Computed values

compound; symmetry; system; theory; remark; result
Hf2Zr2RuRh3; Pm, No. 6; Amm2 configuration, 40% heteroatomic pairs; vdW-DF3-opt2; -; DOS near E_F (about ±0.4 eV) 0.487 states/eV per atom
Hf6MnAsP; P-6, No. 174; opposite spins on successive (10-10) layers; r²SCAN; -; DOS near E_F (about ±0.4 eV) 0.605 states/eV per atom
PdSn3; Cmce, No. 64; +3% equibiaxial strain in (100); r²SCAN; -; "DOS near E_F (about ±0.4 eV) 0.364 states/eV per atom; average in-plane normal stress (+ tensile, − compressive) 3.964 GPa"
MnAg3Se4; I-42m, No. 121; nonmagnetic calculation; LDA; -; DOS near E_F (about ±0.4 eV) 0.656 states/eV per atom
InSn2Sb3; Cm, No. 8; -; optPBE-vdW; -; DOS near E_F (about ±0.4 eV) 0.337 states/eV per atom
Cr3FeCo4; I4/mmm, No. 139; -; GGA-PBEsol; doubtful; "DOS near E_F (about ±0.4 eV) 1.099 states/eV per atom; modulus of rigidity (Hill average) 150.9 GPa; Hill-averaged Young's modulus 378.2 GPa; maximum site-projected spin moment 1.756 μ_B; ν_H 0.253; speed of sound (longitudinal, polycrystalline) 7.154 km s⁻¹"
Ti3TaC3; Cmcm, No. 63; under biaxial strain of +1.6% in the (010) plane, other dimensions fixed; HSE; -; "DOS near E_F (about ±0.4 eV) 0.292 states/eV per atom; total energy per atom referenced to zero strain 10.76 meV atom⁻¹; average in-plane normal stress (+ tensile, − compressive) 8.945 GPa"
ordered NiSi1.5Ge0.5; Pn-3m, No. 224; -; MS-PBEl; -; DOS near E_F (about ±0.4 eV) 0.268 states/eV per atom
ScTiPbN; P-6m2, No. 187; -; HSE; -; DOS near E_F (about ±0.4 eV) 0.418 states/eV per atom
ordered NbMnNiAl0.75Ga0.25; P-43m, No. 215; -; GGA-PBEsol; -; "DOS near E_F (about ±0.4 eV) 0.843 states/eV per atom; modulus of rigidity (Hill average) 58.42 GPa; Hill-averaged Young's modulus 160.2 GPa; elastic stiffness coefficient c11 239.9 GPa; elastic stiffness coefficient c12 190.1 GPa; elastic stiffness coefficient c44 102.1 GPa"
LiSe2; Pa-3; -; HSE; -; DOS near E_F (about ±0.4 eV) 0.687 states/eV per atom
Hf2TaNbCr8; P-4m2; -; HSE; -; DOS near E_F (about ±0.4 eV) 0.406 states/eV per atom